Simulation summary

a single Au adatom on Rh(110) | transition-state theory on r2SCAN+rVV10 with PBEsol's prefactor (remark: this method missed its lab check on barriers; the slab's magnetism may be an artefact) | jump rate per path along the easiest diffusion direction at 25 °C: 850 s⁻¹ | jump rate per path along the easiest diffusion direction at 100 °C: 63000 s⁻¹ | jump rate per path along the easiest diffusion direction at 250 °C: 8.5e+06 s⁻¹ | jump rate per path along the easiest diffusion direction at 400 °C: 1.3e+08 s⁻¹
Ta/W(110) (single adatom, 3% biaxial compression) | transition-state theory on RPBE with r2SCAN+rVV10's prefactor (remark: not checked against measurements) | jump rate per path along the easiest diffusion direction at 25 °C: 3.5 s⁻¹ | jump rate per path along the easiest diffusion direction at 100 °C: 760 s⁻¹ | jump rate per path along the easiest diffusion direction at 250 °C: 350000 s⁻¹ | jump rate per path along the easiest diffusion direction at 400 °C: 1.1e+07 s⁻¹
gold adatom on palladium (100) | transition-state theory on RPBE with PBEsol's prefactor (remark: the same calculation in r2SCAN+rVV10 missed its lab check on barriers; the slab's magnetism may be an artefact) | jump rate per path along the easiest diffusion direction at 25 °C: 5600 s⁻¹ | jump rate per path along the easiest diffusion direction at 100 °C: 300000 s⁻¹ | jump rate per path along the easiest diffusion direction at 250 °C: 2.7e+07 s⁻¹ | jump rate per path along the easiest diffusion direction at 400 °C: 3.4e+08 s⁻¹
iridium adatom on gold (111) | transition-state theory on RPBE with r2SCAN+rVV10's prefactor (remark: the same calculation in r2SCAN+rVV10 missed its lab check on barriers; functionals disagree on its spin; only a scale, as the barrier is under 3 kT) | jump rate per path along the easiest diffusion direction at 250 °C: 1.6e+11 s⁻¹ | jump rate per path along the easiest diffusion direction at 400 °C: 2.9e+11 s⁻¹
single Zr atom adsorbed on monolayer WS2 | transition-state theory on r2SCAN+rVV10 (remark: this method missed its lab check on barriers; the adatom is metastable, as it's lower once it enters or rearranges the surface) | jump rate per path along the easiest diffusion direction at 25 °C: 85000 s⁻¹ | jump rate per path along the easiest diffusion direction at 100 °C: 3.6e+06 s⁻¹ | jump rate per path along the easiest diffusion direction at 250 °C: 2.6e+08 s⁻¹ | jump rate per path along the easiest diffusion direction at 400 °C: 2.8e+09 s⁻¹
a single Au adatom on θ-TaN(0001), with a full layer of NH in the places of the next N | transition-state theory on r2SCAN+rVV10 with rev-vdW-DF2's prefactor (remark: this method missed its lab check on barriers; the program warned about an electronic state; the slab's magnetism may be an artefact; an idealized termination; only a scale, as the barrier is under 3 kT) | jump rate per path along the easiest diffusion direction at 25 °C: 2.8e+11 s⁻¹ | jump rate per path along the easiest diffusion direction at 100 °C: 3.2e+11 s⁻¹ | jump rate per path along the easiest diffusion direction at 250 °C: 3.6e+11 s⁻¹ | jump rate per path along the easiest diffusion direction at 400 °C: 3.9e+11 s⁻¹
isolated W adatom on Mo(110) with 25% Ag in the top layer | transition-state theory on RPBE with r2SCAN+rVV10's prefactor (remark: not checked against measurements; the adatom is metastable, as it's lower once it enters or rearranges the surface; the added element's arrangement is assumed) | jump rate per path along the easiest diffusion direction at 25 °C: 9.2e-13 s⁻¹ | jump rate per path along the easiest diffusion direction at 100 °C: 7.5e-08 s⁻¹ | jump rate per path along the easiest diffusion direction at 250 °C: 0.029 s⁻¹ | jump rate per path along the easiest diffusion direction at 400 °C: 37 s⁻¹
a single Re adatom on monolayer 1T-ZrS2 | transition-state theory on r2SCAN+rVV10 (remark: this method missed its lab check on barriers; the prefactor is assumed, and may be tenfold off) | jump rate per path along the easiest diffusion direction at 25 °C: 0.32 s⁻¹ | jump rate per path along the easiest diffusion direction at 100 °C: 190 s⁻¹ | jump rate per path along the easiest diffusion direction at 250 °C: 290000 s⁻¹ | jump rate per path along the easiest diffusion direction at 400 °C: 1.8e+07 s⁻¹
iron adatom on titanium (0001) | transition-state theory on PBEsol (remark: the same calculation in r2SCAN+rVV10 missed its lab check on barriers; the program warned about an electronic state; functionals disagree on its spin) | jump rate per path along the easiest diffusion direction at 25 °C: 2.4e+07 s⁻¹ | jump rate per path along the easiest diffusion direction at 100 °C: 2.5e+08 s⁻¹ | jump rate per path along the easiest diffusion direction at 250 °C: 3.5e+09 s⁻¹ | jump rate per path along the easiest diffusion direction at 400 °C: 1.5e+10 s⁻¹
a single Mn adatom on Al(110) | transition-state theory on PBEsol with r2SCAN+rVV10's prefactor (remark: the same calculation in r2SCAN+rVV10 missed its lab check on barriers; the adatom is metastable, as it's lower once it enters or rearranges the surface) | jump rate per path along the easiest diffusion direction at 25 °C: 2100 s⁻¹ | jump rate per path along the easiest diffusion direction at 100 °C: 160000 s⁻¹ | jump rate per path along the easiest diffusion direction at 250 °C: 2.1e+07 s⁻¹ | jump rate per path along the easiest diffusion direction at 400 °C: 3.2e+08 s⁻¹
isolated Cu adatom on Pt(111) under 1.5% biaxial tensile strain | transition-state theory on RPBE with PBEsol's prefactor (remark: not checked against measurements; only a scale, as the barrier is under 3 kT) | jump rate per path along the easiest diffusion direction at 400 °C: 1.3e+11 s⁻¹
single Sn atom adsorbed on monolayer 1T-PtS2 | transition-state theory on HSE06//r2SCAN+rVV10 with r2SCAN+rVV10's prefactor (remark: the same calculation in r2SCAN+rVV10 missed its lab check on barriers; the program warned about an electronic state; may depend on the cell and k-mesh; assumes that the spin changes freely along the path) | jump rate per path along the easiest diffusion direction at 25 °C: 7.5e+08 s⁻¹ | jump rate per path along the easiest diffusion direction at 100 °C: 4e+09 s⁻¹ | jump rate per path along the easiest diffusion direction at 250 °C: 2.7e+10 s⁻¹ | jump rate per path along the easiest diffusion direction at 400 °C: 7.7e+10 s⁻¹
isolated W adatom on Cu(100) with 25% Pt in the top layer | transition-state theory on PBEsol (remark: not checked against measurements; a lower site may have been missed; the adatom is metastable, as it's lower once it enters or rearranges the surface; functionals disagree on its spin; the added element's arrangement is assumed; the prefactor is assumed, and may be tenfold off) | jump rate per path along the easiest diffusion direction at 25 °C: 0.00035 s⁻¹ | jump rate per path along the easiest diffusion direction at 100 °C: 0.82 s⁻¹ | jump rate per path along the easiest diffusion direction at 250 °C: 6000 s⁻¹ | jump rate per path along the easiest diffusion direction at 400 °C: 900000 s⁻¹
a single Ag adatom on Ir(111) under 3% of biaxial tension | transition-state theory on PBEsol with r2SCAN+rVV10's prefactor (remark: not checked against measurements; only a scale, as the barrier is under 3 kT) | jump rate per path along the easiest diffusion direction at 250 °C: 8e+10 s⁻¹ | jump rate per path along the easiest diffusion direction at 400 °C: 1.5e+11 s⁻¹
a single Mn adatom on monolayer h-BN under 1.5% of biaxial tension | transition-state theory on PBEsol (remark: the same calculation in r2SCAN+rVV10 missed its lab check on barriers; a barrier under about 0.01 eV isn't resolved; a closer site of lower spin may have been missed; the prefactor is assumed, and may be tenfold off; only a scale, as the barrier is under 3 kT) | jump rate per path along the easiest diffusion direction at 25 °C: 5.1e+12 s⁻¹ | jump rate per path along the easiest diffusion direction at 100 °C: 6.7e+12 s⁻¹ | jump rate per path along the easiest diffusion direction at 250 °C: 9.8e+12 s⁻¹ | jump rate per path along the easiest diffusion direction at 400 °C: 1.3e+13 s⁻¹
a single Si adatom on monolayer 1T-SnS2 | transition-state theory on rev-vdW-DF2 with r2SCAN+rVV10's prefactor (remark: the same calculation in r2SCAN+rVV10 missed its lab check on barriers) | jump rate per path along the easiest diffusion direction at 25 °C: 4.5e+06 s⁻¹ | jump rate per path along the easiest diffusion direction at 100 °C: 7.6e+07 s⁻¹ | jump rate per path along the easiest diffusion direction at 250 °C: 1.9e+09 s⁻¹ | jump rate per path along the easiest diffusion direction at 400 °C: 1.1e+10 s⁻¹
W/Ag(111) (single adatom, 1.5% biaxial compression) | transition-state theory on RPBE with r2SCAN+rVV10's prefactor (remark: not checked against measurements; only a scale, as the barrier is under 3 kT) | jump rate per path along the easiest diffusion direction at 25 °C: 4e+11 s⁻¹ | jump rate per path along the easiest diffusion direction at 100 °C: 4.8e+11 s⁻¹ | jump rate per path along the easiest diffusion direction at 250 °C: 5.9e+11 s⁻¹ | jump rate per path along the easiest diffusion direction at 400 °C: 6.7e+11 s⁻¹
platinum adatom on nickel (100) | transition-state theory on r2SCAN+rVV10 with RPBE's prefactor (remark: this method missed its lab check on barriers) | jump rate per path along the easiest diffusion direction at 25 °C: 1.8e-06 s⁻¹ | jump rate per path along the easiest diffusion direction at 100 °C: 0.0078 s⁻¹ | jump rate per path along the easiest diffusion direction at 250 °C: 110 s⁻¹ | jump rate per path along the easiest diffusion direction at 400 °C: 22000 s⁻¹
single In atom adsorbed on clean TiC(100) | transition-state theory on RPBE with r2SCAN+rVV10's prefactor (remark: the same calculation in r2SCAN+rVV10 missed its lab check on barriers) | jump rate per path along the easiest diffusion direction at 25 °C: 2e+09 s⁻¹ | jump rate per path along the easiest diffusion direction at 100 °C: 6.4e+09 s⁻¹ | jump rate per path along the easiest diffusion direction at 250 °C: 2.4e+10 s⁻¹
single Co adatom on a single pseudomorphic layer of Pd on Ru(0001) | transition-state theory on RPBE with r2SCAN+rVV10's prefactor (remark: not checked against measurements; the added element's arrangement is assumed; only a scale, as the barrier is under 3 kT) | jump rate per path along the easiest diffusion direction at 25 °C: 1.4e+11 s⁻¹ | jump rate per path along the easiest diffusion direction at 100 °C: 2.5e+11 s⁻¹ | jump rate per path along the easiest diffusion direction at 250 °C: 4.5e+11 s⁻¹